- CuO4ScZn2 (space group P-3m1): r2SCAN+rVV10 magnetic moment 0.00 Bohr magnetons per atom
- C4NTi3W2 (space group R-3m): r²SCAN magnetic moment 0.00 Bohr magnetons per atom
- O5SnTi2 (space group Cmcm): HSE magnetic moment 0.00 Bohr magnetons per atom
- C4N4S3 (space group Pbcn): r2SCAN+rVV10 magnetic moment 0.00 Bohr magnetons per atom
- Ag3Zn2Ga (space group P21/m): r²SCAN magnetic moment 0.00 Bohr magnetons per atom
- Co8Pt3 (space group C2/m): r²SCAN magnetic moment 1.49 Bohr magnetons per atom
- In2Si2O7 (indium disilicate) (space group Fd-3m): r²SCAN magnetic moment 0.00 Bohr magnetons per atom
- Ag3AuBi3Cr16KO56 (space group I4): r²SCAN magnetic moment 0.00 Bohr magnetons per atom